Calculated properties

HSE06+D3(BJ) gives ZrSe3 (space group Cmcm) ((010) biaxial strain, ε = -3%) (remark: doubtful) a theoretical smallest direct gap of 0.876 eV.